Calculated properties

r2SCAN run on cubic BN (F-43m) with Cd/(Cd+B) = 3.12% (2.7×10²¹ cm⁻³), neutral dopant in a -43m configuration, repeated periodically, cell clamped at the dopant-free r2SCAN lattice (remark: not checked against measurements) finished: average Cd nearest-neighbor distance = 1.925 Å, shift of Cd away from its nominal lattice site = 0.00 Å, total spin moment per impurity = 1 μB, average nearest-neighbor distance of the replaced atom in the undoped crystal = 1.563 Å
PBEsol on HSE06 geometries run on 3C-SiC, Mg-on-Si substitution, 3C polytype, charge +1, spin 3/2, about Td symmetry, nucleus: Mg with 4 C at 2.13 Å, part of the defect, 2.13 Å from the atom with the most spin (remark: the isotropic part lacks core polarization) finished: A_iso(²⁵Mg) = 3.25 MHz, ²⁵Mg axial hyperfine parameter b (A∥ = a + 2b) = 0.00 MHz
RPBE//r2SCAN+rVV10 run on amorphous SiO2 bearing 2.1 trimethylsiloxy groups and 2.1 OH groups per nm², etch step (*O)3Si(OH) + HF(g) + H2O(g) → (*O)3SiF + H2O(g) + H2O(g) (HF replacing OH, with H2O as the proton's relay), Si center with Si-O distances of 1.60, 1.61, 1.62 and 1.65 Å before reaction, 1.62 Å bond cleaved, 1.45 nm² simulation cell (remark: r2SCAN+rVV10 missed its lab check on barriers; one patch of a glass that a learned potential made; one site of one small amorphous model) finished: activation barrier relative to the adsorbed reactants = 1.49 eV, energy of the transition state with respect to the infinitely separated reactants = 0.94 eV, reverse activation barrier with respect to the adsorbed final state = 1.20 eV, overall energy barrier (largest increase from any state to a subsequent one, including desorption) = 1.49 eV
PBEsol run on single Cu adatom on a coherently strained Ni bilayer on a substrate of Ru(0001) (remark: the same calculation in r2SCAN+rVV10 missed its lab check on metal adatoms; the adatom is metastable, as it's lower once it enters or rearranges the surface; it's partly embedded in the top layer; the added element's arrangement is assumed) finished: E_ads (vs. isolated atom, negative = bound) = -3.757 eV
PBE0-D3(BJ)//ωB97X-D3(BJ) run on gas-phase dissociative electron attachment e⁻ + SeMePh → SeMe + Ph⁻ (remark: not checked against measurements) finished: thermochemical reaction threshold ΔE(0 K) = 2.20 eV
DD-PBE0 on HSE06 geometries run on monoclinic Ga2O3, Pt-on-Ga substitution, charge 0, spin 1/2, on the Ga site with 6 O at a mean 2.00 Å, about C1 symmetry, nucleus: Ga with 6 O at 1.94 to 2.06 Å, 3.1 Å from the atom with the most spin finished: spin density integrated over the atom's Voronoi cell = -0.001 electrons
rev-vdW-DF2//r2SCAN+rVV10 run on initially bare Rh(111), after adsorbing 4.0 F per nm², reaction 1/2 F2(g) → F(surface), 0.75 nm² cell (remark: r2SCAN+rVV10 missed its lab check; r2SCAN+rVV10's magnetism here may be an artefact) finished: average reaction energy from zero to this coverage = -2.58 eV, mean energy of reaction for raising the coverage from 1.3 per nm² to this value = -2.58 eV
B2GP-PLYP-D3(BJ)//ωB97X-D3(BJ) run on gas-phase dissociative electron attachment e⁻ + TaO(OH)(OtBu)2 → Ta(OH)(OtBu)2⁻ + O (remark: not checked against measurements) finished: thermochemical reaction threshold ΔE(0 K) = 8.43 eV
r2SCAN run on diffusion of the interstitial H along the coincidence interface of Al3Sc(111) with Ti(0001), matched at 1:4 surface cells, rotated by 0°, Ti strained by -1.6% and -1.6% (remark: this method missed its lab check; an idealized interface) finished: E_segr vs the same defect in bulk Al3Sc (<0 = bound) = -1.48 eV
harmonic transition-state theory on r2SCAN+rVV10//rev-vdW-DF2 run on step MoO2Br2* + Al* → MoO2Br* + AlBr* on Mo(110) with a preadsorbed Al coverage of 14.3 nm⁻², surface cell area 1.12 nm² (remark: the same calculation in rev-vdW-DF2 missed its lab check on clean surfaces' barriers; an adsorbed state may be short-lived; it may split as it lands; may be too fast, as any rise to the separated fragments isn't counted) finished: log10 of the forward rate coefficient in s⁻¹ per surface site at 200 °C, for unit coverages of the reactants = 1.5, log10 of the forward rate coefficient in s⁻¹ per surface site at 300 °C, for unit coverages of the reactants = 3.5, log10 of the forward rate coefficient in s⁻¹ per surface site at 400 °C, for unit coverages of the reactants = 4.9
r2SCAN with HSE06 band edges run on Aurivillius-phase SrBi2Ta2O9 (space group Cmc2_1, orthorhombic), In-on-Bi substitution (remark: a further charge may be stable; a lower state may be missing) finished: lowest stable charge state q = -2 e
ωB97M-V/C-PCM//B3LYP-D4 run on the aqueous cleavage of the W-O bond of WO2(OH)-OWO2OH (a cluster model of WO3) by HF with H3O⁺, 3 further explicit waters, etchant at 1 mol/L, its parts already together, a path on which the metal first binds the new group (remark: this method missed its lab check; includes the metal's uptake of water; the metal may hold too few waters; forms with a further bridge, which can be much lower, were left out) finished: ΔGRC relative to isolated reactants (T = 25 °C) = -64.7 kJ mol⁻¹, first transition-state free energy with respect to infinitely separated reactants (tungsten–fluorine bond formation and hydrogen transfer, 25 °C) = -40.5 kJ mol⁻¹, Gibbs energy with respect to the infinitely separated reactants of the intermediate with the bond intact and a new group other than water coordinated to the metal at 25 °C = -100.2 kJ mol⁻¹, ΔG of the product complex vs. separated reactants (25 °C) = -76.4 kJ mol⁻¹
r2SCAN run on O vacancy decorated with H and F near the interface of amorphous SiO2 on amorphous InGaZnO4, 0.3 Å into the a-SiO2 from interface 1 (remark: one site in one model; a nearby site is lower; a lower state of another sort isn't counted; not checked against measurements) finished: passivation reaction energy, atom exchange with H2 and F2 molecules, negative for an exothermic reaction, with the Fermi level at mid-gap of amorphous InGaZnO4 = -5.97 eV, reaction energy of passivation by HF molecule (negative if exothermic), EF at mid-gap of amorphous InGaZnO4 = -3.15 eV
LAK on r2SCAN geometries run on InAlP2 (P-4m2) with Si on 12.5% of the Al sites (1.4×10²¹ cm⁻³), ordered alloy, periodic array of neutral dopants, at the undoped r2SCAN lattice, no spin-orbit coupling (remark: not checked against measurements) finished: silicon character of the conduction band edge = 5.9 %, conduction band edge spin splitting (minority minus majority) = 0.011 eV
HSE06 run on interstitial hydrogen in amorphous gallium zinc oxide (Ga:Zn = 5:1), number of atoms: 174, sample index: 2, Fermi level: CBM, reference: ½H2 (remark: a learned potential made the glass; not checked against measurements) finished: formation energy at the most stable site in charge state +1 = -0.04 eV
HSE06 (relaxed in HSE06) run on V_O in amorphous In-Si-O (In:Si = 14:1 at. ratio), mean over sites, Fermi level at the conduction band minimum, against ½O2 (remark: a learned potential made the glass; not checked against measurements; some of its traps are shallow in r2SCAN, and may ionise in a larger cell) finished: defect formation energy, q = 0 = 3.36 eV
HSE06 on r2SCAN+rVV10 geometries run on antipolar orthorhombic (Pbca) HfO2 doped with 6.25 cat.% Lu, charge-compensated by oxygen vacancies on 1.56% of the O sites, on a (111) polar-phase template at +2% epitaxial strain, in its own energetically favored orientation, one Hf30Lu2O63 quasirandom configuration (remark: not checked against measurements) finished: calculated electronic band gap (counting any defect levels) = 5.3 eV
r2SCAN run on GaN (space group P6_3mc, hexagonal), ordered alloy formed by replacing 1 out of every 8 Ga atoms with Si, hexagonal wurtzite, P3m1-symmetric Ga7SiN8 cell with no net charge, stretched along [0001], free of lateral and shear stress finished: true stress at 12.5% elongation = 23.9 GPa, true stress at 13.1% elongation = 23.7 GPa, true stress at 13.8% elongation = 23.0 GPa, true stress at 15% elongation = 21.7 GPa
ωB97X-D3(BJ) run on gaseous Ge(MeCp)2, name: bis(methylcyclopentadienyl)germanium finished: center-to-ligand d_min(Ge–C) = 2.284 Å, longest Ge–C distance from the central atom to a ligand = 2.782 Å, MeCp-Ge-MeCp angle = 151 degrees
PBEsol run on β-Si3N4(0001) covered with NH2 (6.0 nm⁻²) and NH (6.0 nm⁻²), band of the antisymmetric N-H stretch of weakly hydrogen-bonded NH2 bonded to Hf and Si (one mode per cell) at the reacting site before the step N-Hf(NH2)(NMe2)2* + NH3 → N-Hf(NH2)2(NMe2)* + HNMe2 (earlier: Hf(NMe2)4 binds at N-H and loses NMe2 as HNMe2, then NH3 replaces the grafted group's NMe2 with NH2, releasing HNMe2), cell area 1.5 nm² finished: mean bond distance of the stretching bonds = 1.026 Å
ωB97M-V/SMD//B3LYP-D4 run on aqueous reaction Si(NH2)F2-NHSiH3 + H2F3⁻ (Si–N scission, SiN_x cluster model), associative pathway, 3 additional explicit waters, etchant concentration 1 mol/L (remark: this method missed its lab check) finished: ΔE_elec of the reactant complex vs. separated reactants = -38.4 kJ mol⁻¹, electronic energy of the first saddle point (Si–F bond making with H transfer) relative to the separated-reactant asymptote = -32.1 kJ mol⁻¹, relative electronic energy of the first intermediate (adduct, separated reactants = 0) = -76.5 kJ mol⁻¹, Eel(TS2, 3 H transfers) − Eel(separated reactants) = -66.9 kJ mol⁻¹, relative electronic energy of the second intermediate (adduct, separated reactants set to zero) = -120.6 kJ mol⁻¹, electronic energy of transition state 3, where the silicon–oxygen bond forms, relative to infinitely separated reactants = -101.0 kJ mol⁻¹
RPBE//r2SCAN+rVV10 run on AlN (10-10) surface, otherwise clean, reaction Ga(CH3)2* + H* → GaCH3* + CH4(g) (elimination from an adsorbed fragment; the group's CH3 leaves with the other site's H) at two bonded surface atoms (Al-H and N-Ga(CH3)2), 1.23 nm² surface cell (remark: not checked against measurements; the forward barrier counts from a state in which a bond has already changed; the surface rearranged as it relaxed) finished: Ea from an intermediate = 1.56 eV, Eb,rev referenced to the adsorbed products = 0.96 eV
r2SCAN with half a core hole run on non-crystalline In–Ga–Zn oxide with [In]:[Ga]:[Zn] = 2:1:3, O atom (of a hydroxyl; neighbours In at 2.12 Å (which has 5 O), Zn at 2.24 Å (5 O), In at 2.28 Å (6 O); H at 1.009 Å; 1.01 Å from the defect) at interstitial H (charge +1; as a hydroxyl; nearest metals Zn at 2.5 Å, In at 2.7 Å, In at 2.7 Å, In at 2.7 Å and Zn at 2.9 Å), broadened by 1 eV, energy scale aligned to the experimental peak of ZnO (remark: such values missed their lab check; a learned potential made the glass; includes a lasting rearrangement of the glass) finished: O K-edge absorption threshold (taken at a cross-section of 0.25 Mb) = 532.81 eV, center of gravity of the O K-edge absorption from 528 to 548 eV = 539.84 eV, O K-edge XAS peak position (1st of 3 peaks) = 535.2 eV, O K-edge XAS peak position (peak 2 of 3) = 538.2 eV, E_peak (O K-edge absorption, peak 3 of 3) = 540.7 eV
HSE06 on r2SCAN+rVV10 geometries run on CaO:Ba (rock salt, 4 Ba_Ca in 16 f.u.), single SQS, relaxed to zero stress (remark: not checked against measurements) finished: ΔE with respect to 0.75 CaO (rock salt) + 0.25 BaO (rock salt) = 184.3 meV per formula unit